Calculated properties

formula	symmetry	system	method	remark	result
NiSi	Pnma	In migration by the interstitial mechanism, axes b < a < c	PBEsol on r2SCAN geometries	not checked against measurements	activation energy for migration in the [010] direction 1.70 eV; 3D migration barrier 2.38 eV; solution energy at the highest saddle point, relative to bulk In 5.52 eV
reaction Ru(Me-amd)2(CO)2* → Ru(CH3NC(CH3)NCH2)(Me-amd)(CO)2* + H* on Ru(0001) precovered with 10.1 H per nm²	-	1.59 nm² cell, Me-amd: N,N'-dimethylacetamidinate	harmonic transition-state theory on r2SCAN+rVV10//rev-vdW-DF2	the same calculation in rev-vdW-DF2 missed its lab check on clean surfaces' barriers; the search may have missed a lower arrangement of the layer; may be too fast, as any rise to the separated fragments isn't counted	log10 of the forward rate constant in s⁻¹ at 200 °C 4.2; log10 of the forward rate constant in s⁻¹ at 300 °C 5.6; log10 of the forward rate constant in s⁻¹ at 400 °C 6.6
Cu(hfac)(vtms) adsorbed on Al-terminated θ-CuAl2(001)	-	hfac: hexafluoroacetylacetonate, vtms: vinyltrimethylsilane, SiC5H12	detailed balance with unit sticking on optB88-vdW//rev-vdW-DF2	the same calculation in rev-vdW-DF2 missed its lab check on binding energies	log10 of the rate constant for desorption in s⁻¹ at 200 °C -19.5; log10 of the rate constant for desorption in s⁻¹ at 300 °C -12.7; log10 of the rate constant for desorption in s⁻¹ at 400 °C -8.0
adsorbate-free Ir(111)	-	Ta atom (in Cl4Ta; bonded to 4 Cl, and to 3 Ir of the surface) of the adsorbed product of the step TaCl5 → TaCl4* + Cl*, coverage 0.98 per nm²	PBEsol ΔSCF on r2SCAN+rVV10 geometries	its lab check passed, but had no case like this; its calibration, in a metal, may not carry over; the product may have lower forms; less sure for a transition metal in a compound	Ta 4f7/2 binding energy (referenced to the Fermi level, calibrated to one measured line) 24.14 eV
GeH3-H + H2O2 reaction (Ge–H oxidation, aqueous)	-	3 further explicit waters, etchant at 1 mol/L, one-step oxidation	LC-ωPBE-D3(BJ)/SMD//B3LYP-D4	this method missed its lab check; the change with temperature is unreliable; B3LYP-D4 and ωB97M-V disagree, so the saddle may be misplaced; ωB97M-V's barriers for Ge and SiGe are far above those from measured etch rates	log10 of the Eyring rate constant per bond (s⁻¹) at 80 °C and 1 M etchant -16.9
F on O's site in amorphous Ga-Zn oxide (Ga:Zn = 2:1)	-	charge -1, as a fluoride ion, with two electrons trapped near it, with F bonded to Ga at 1.95 Å, Ga at 1.95 Å	r2SCAN meta-GGA	a learned potential made the glass	highest defect-mode frequency in the harmonic, fixed-host approximation 408 cm-1; AIM charge q(F) of that atom -0.80 e
Pt(111) with 3.7 F per nm² on its terrace	-	etch step *PtF + *F → PtF2(g) (the Pt is an adatom, and takes F from the terrace), 1.07 nm² cell	rev-vdW-DF2//r2SCAN+rVV10	not checked against measurements; its electronic state is in doubt	reaction energy, final state the adsorbed product in its most stable form found -0.26 eV
reaction AlH(Me-amd)* → Al(Me-amd)* + H* on Al/Ni-terminated NiAl(110)	-	Me-amd: N,N'-dimethylacetamidinate	harmonic transition-state theory on r2SCAN+rVV10//rev-vdW-DF2	the same calculation in rev-vdW-DF2 missed its lab check on barriers	log10 of the forward rate constant in s⁻¹ at 200 °C 12.3; log10 of the forward rate constant in s⁻¹ at 300 °C 12.4; log10 of the forward rate constant in s⁻¹ at 400 °C 12.6; log₁₀(k_−1/s⁻¹), reverse step, per site with θ = 1 for each reacting adsorbate, T = 300 °C 11.1
CH2CHCHNC* → CH2CHCH* + CN* step on the Ni-terminated (100) facet of δ-Ni2Si, indexed with b < a < c	-	-	rev-vdW-DF2	not checked against measurements	reaction energy with each species adsorbed separately -0.03 eV
the reaction SiN(CH3)2* + H* → HN(CH3)2* + Si* on Ru/Si-terminated CsCl-type RuSi(110)	-	-	rev-vdW-DF2	the saddle is only one stage's, and another may be higher; DFT didn't follow the whole path	N-Si bond length in the transition state (breaking bond) 1.85 Å; dTS(N-H), forming bond 1.46 Å; magnitude of the TS imaginary frequency with the slab atoms held fixed 1131 cm-1; net charge on the adsorbate at the saddle point (Bader partitioning) 0.28 e; zero-point vibrational energy correction to the forward reaction barrier -0.05 eV
gas-phase dissociative electron attachment e⁻ + Se(vinyl)Cl → Se(vinyl)⁻ + Cl	-	-	PBE0-D3(BJ)//ωB97X-D3(BJ)	not checked against measurements	thermochemical reaction threshold ΔE(0 K) 0.57 eV
zb-AlN:Zn,V with Zn on 16.7% and V on 8.33% of cation sites	-	stress-free, one quasi-random Al36Zn8V4N48 cell	DFT (PBEsol)	not checked against measurements	a-axis length 4.416 Å
gas-phase EI fragmentation pathway ZrHCl3 + e⁻ → ZrHCl2 + Cl⁺ + 2e⁻	-	-	CCSD(T)//ωB97X-D3(BJ)	not checked against measurements	thermochemical reaction threshold ΔE(0 K) 18.00 eV
wurtzite GaN	P63mc	interstitial Mn, in the lowest form on its migration path	r2SCAN meta-GGA	a rival form or path lies close; not checked against measurements	relaxation volume (charge state +2, electron reservoir at the VBM) 14.8 Å3; relaxation volume at charge +2, Fermi level at the bottom of the conduction band 26.2 Å3
gaseous Hf(MeCp)2(OMe)	-	name: methoxobis(methylcyclopentadienyl)hafnium	ωB97X-D3(BJ)	-	shortest Hf–C bond length (central atom to ligand) 2.462 Å; maximum centre-to-ligand Hf–C distance 2.514 Å; distance between Hf and O 1.959 Å; MeCp-Hf-MeCp angle 136 degrees; MeCp-Hf-O angle 112 degrees
4H-SiC	-	titanium in an interstitial position, net spin 2 μB at charge +2 and 3 μB at charge +1	HSE06 hybrid DFT	-	configuration coordinate displacement ΔQ for the +2/+1 transition 0.74 amu^½ Å; peak atomic displacement for the +2/+1 charge-state pair 0.05 Å
low-density amorphous InGaZnO4 (5.24 g/cm³)	-	O atom (bonded to 1 Ga and 2 Zn; 3.73 Å from the defect) at interstitial H (charge +1; as a hydroxyl; nearest metals Ga at 2.4 Å, Zn at 2.4 Å, In at 3.1 Å, Ga at 3.3 Å and Ga at 3.3 Å)	r2SCAN meta-GGA	not checked against measurements; a learned potential made the glass; without the cell's charged background, about 0.2 eV higher per unit of positive charge; with the core hole its sign may differ	initial-state O 1s core-level binding energy shift relative to the O average in the defect-free film -0.43 eV; initial-state contribution to the O 1s binding energy shift, referenced to the same atom with no defect present 0.07 eV
the gas-phase dissociative ionization e⁻ + RuMeF2 → RuF2 + CH3⁺ + 2 e⁻	-	-	PBE0-D3(BJ)//ωB97X-D3(BJ)	not checked against measurements	thermochemical reaction threshold ΔE(0 K) 12.00 eV
gas-phase reaction Al(CH3CH(CH3)O)(CH3)2 + cyclo[NHSiH2NHSiH2] → Al(NHSiH2NHSiH2CH3)(CH3CH(CH3)O)(CH3)	-	second reactant: a molecular model of a silazane ring of two Si; surface modeled: silicon nitride	ωB97X-D3(BJ)	-	d(Al-C) for the reacting bond of reactant 1 1.95 Å; Al–C Mayer bond order in the first reactant (reacting bond) 1.08; Hirshfeld partial charge on the Al atom of the first reactant 0.61 e
gaseous As(vinyl)3	-	name: trivinylarsine	ωB97M-V//ωB97X-D3(BJ)	not checked against measurements	vertical ionization energy 8.61 eV; adiabatic ionisation potential (AIP) 7.86 eV
surface-bound Co(CH3N(CH2)CH2CH2N(CH3)CH3)Cl2 on CoSi2(111) with silicon termination	-	-	rev-vdW-DF2	-	net Bader charge of the adsorbate -1.47 e; Δφ on adsorption at 1.49 nm² per adsorbate -1.16 eV; wavenumber of the stiffest harmonic adsorbate mode 3063 cm-1
beta-Si3N4	-	pair made of oxygen in an interstitial position and nitrogen-site oxygen, in its lowest form at each charge	HSE06 hybrid DFT	it may have changed its form; not checked against measurements	ΔE_form (+2% biaxial strain, (001) plane, q = -1, EF at VBM) -403 meV
bare W(110)	-	tetrakis(dimethylamido)zirconium adsorbed, 1.13 nm² cell	transition-state theory on r2SCAN+rVV10	-	Ea(molecular desorption, 250 °C) in the Arrhenius rate law 4.15 eV; lg(A/s⁻¹) for desorption of the undissociated molecule, T = 250 °C 24.2; log10 of the first-order rate constant for molecular desorption in s⁻¹ at 150 °C -25.2; log10 of the first-order rate constant for molecular desorption in s⁻¹ at 250 °C -15.7; log10 of the first-order rate constant for molecular desorption in s⁻¹ at 350 °C -9.4; log10 of the first-order rate constant for molecular desorption in s⁻¹ at 450 °C -4.8
Ge dangling bond back-bonded to three Ge atoms near the GeO2/Ge(001) interface	-	1.5 Å into the Ge from interface 2, total charge +1, reaction: Ge-H + H in a bond of the channel → bare Ge + H2	HSE06 hybrid DFT	one path at one site in one model; an end point may not be fully relaxed; more than one step, with one saddle converged; not checked against measurements	activation energy of the forward reaction 0.79 eV